DFT results

[DFT (r2SCAN)] Ir1 Ni4 Pt1 Si6 (Pmm2): energy of formation = -0.46 eV per atom
[MACE-MPA-0 (machine-learned potential)] Pb3CdS4 (Imma): energy of formation = -0.52 eV per atom
[HSE06+D3(BJ)] C10H8N2O2Te (P-1): calculated smallest direct gap = 3.184 eV
[SevenNet-0 (machine-learned potential)] F6 Re1 Sr1 (R-3m): energy of formation = -2.68 eV per atom
[rev-vdW-DF2] Mo2 S6 W1, 2D sheet, isotropic in-plane strain of +1.5%: mean electron mass = 0.35 electron masses
[DFT (PBEsol)] Rh7Ni5 (Pmm2): energy of formation = 0.06 eV per atom
[DFT (r2SCAN)] Ge1 O4 Ti1 (I-4): elastic constant C33 = 42.53 GPa, elastic constant C44 = 5.84 GPa, Poisson's ratio (Hill average) = 0.092, longitudinal speed of sound in a polycrystal = 3.179 km/s, elastic Debye temperature = 253.3 K
[DFT (PBEsol)] Au1 Rh1 Sb2 Ta12 (Pmm2), +1.6% biaxial (001) strain at constant perpendicular cell length: density of states within about 0.4 eV of the Fermi level = 0.850 states/eV per atom, energy relative to the unstrained cell = 13.93 meV/atom, mean in-plane stress, positive in tension = 7.603 GPa
[hybrid DFT (HSE06)] Mn1 Rh2 Si1 (Fm-3m): calculated band gap = 0.00 eV
[hybrid DFT (HSE06)] O3 Pb1 Pt1 (Cmcm): calculated smallest direct gap = 1.748 eV
[hybrid DFT (HSE06)] Cs3TcO4 (I-42m): calculated smallest direct gap = 2.526 eV
[DFT (r2SCAN)] Rb4HfSe4 (I-42m), +0.75% biaxial strain in the (001) plane: energy relative to the unstrained cell = 0.389 meV/atom, mean in-plane stress, positive in tension = 0.186 GPa
[DFT (r2SCAN)] TiTe5 (Cmmm): spin polarisation near the Fermi level = 46.25 %, largest spin moment on one atom = 1.026 μB
[AM05] A15 Nb3Si (Pm-3n), [001] axis strained uniaxially by +0.8%: density of states within about 0.2 eV of the Fermi level = 1.333 states/eV per atom
[DFT (r2SCAN)] In3 Ni2 (P-3m1), [0001] axis strained uniaxially by +2.4%: density of states within about 0.2 eV of the Fermi level = 0.307 states/eV per atom, uniaxial stress, positive in tension = 4.037 GPa
[hybrid DFT (HSE06)] As4 Hf1 Pd4 Zr2 (Pm), +2.25% [001] uniaxial strain, lateral dimensions fixed: calculated band gap = 0.00 eV
[rVV10] Co3 Ir1 Ni1 (Imm2), (010) biaxial strain, ε = -2%: density of states within about 0.4 eV of the Fermi level = 1.371 states/eV per atom, largest spin moment on one atom = 1.704 μB, energy relative to the unstrained cell = 9.996 meV/atom, mean in-plane stress, positive in tension = -6.982 GPa
[DFT (r2SCAN)] ordered Nb0.75Ta0.25Mo (P4/mmm): density of states within about 0.2 eV of the Fermi level = 0.624 states/eV per atom, shear modulus (Hill average) = 77.38 GPa, Young's modulus (Hill average) = 208.6 GPa, elastic constant C11 = 397.5 GPa, elastic constant C12 = 145.5 GPa, elastic constant C13 = 143.8 GPa
[hybrid DFT (HSE06)] WRuCo4 (F-43m) (remark: doubtful: it includes the strain energy of another functional's geometry): energy of formation = 0.10 eV per atom
[DFT (PBEsol)] Bi2 Ni2 P2 Pd2 Zr3 (Pm): density of states within about 0.4 eV of the Fermi level = 0.445 states/eV per atom
[DFT (r2SCAN)] ordered Zr0.5Ti0.5FeIrGa (I-4): energy of formation = -0.43 eV per atom
[PET-OMat-S (machine-learned potential)] Co2 Mo1 Pt3 (P-6m2): lowest optical phonon at the zone centre (negative if imaginary) = 53.60 cm⁻¹
[DFT (r2SCAN)] Cd4HgSTe4 (Cm): density = 5.979 g/cm³, mean distance to the nearest neighbour = 2.729 Å, lattice constant a = 15.07 Å, lattice constant b = 4.553 Å, lattice constant c = 11.12 Å, β of the conventional cell = 119.8 °
[AK13] Nb2 O5 (P-1), under 4 GPa: hole mass (harmonic mean over directions) = 2.346 m_e
[TPSS] Hf3Pt (Pm-3n): volume = 19.3 Å³ per atom
[DFT (PBEsol)] As1 B8 P6 Sb1 (Amm2), -3.6% [001] uniaxial strain, lateral dimensions fixed: hole mass (harmonic mean over directions) = 0.417 m_e, energy relative to the unstrained cell = 16.20 meV/atom, uniaxial stress, positive in tension = -11.55 GPa
[PET-OMat-S (machine-learned potential)] Co1 Li3 Ni12 (P4/mmm): elastic constant C44 = 109.1 GPa, Poisson's ratio (Hill average) = 0.300, longitudinal speed of sound in a polycrystal = 5.615 km/s, transverse speed of sound in a polycrystal = 3.001 km/s, elastic Debye temperature = 452.2 K
[DFT (r2SCAN)] Nb10 Pb7 (P-31m), (0001) biaxial strain, ε = -0.8%: density of states within about 0.4 eV of the Fermi level = 0.604 states/eV per atom, energy relative to the unstrained cell = 1.557 meV/atom, mean in-plane stress, positive in tension = -1.489 GPa
[DFT (r2SCAN)] Ga4 In3 P3 Sb4 (R3m), [0001] axis strained uniaxially by +0.75%: lattice constant a = 4.254 Å, lattice constant c = 74.29 Å, density = 5.148 g/cm³, mean distance to the nearest neighbour = 2.566 Å, shortest distance from P to its first shell of neighbours = 2.374 Å, longest distance from P to its first shell of neighbours = 2.593 Å
[revPBE0] H2 S2 Sr1 (P-3m1): calculated smallest direct gap = 5.741 eV
[DFT (PBEsol)] PtNi4In (P-6m2): energy of formation = 0.02 eV per atom
[hybrid DFT (HSE06)] Cd1 Mg2 S4 Sn1 (C2/m): calculated smallest direct gap = 2.649 eV